{"formula": "TaNbO2N2", "sg": "P21", "xc": "evGW0", "computed VBM–CBM gap [eV]": 2.8}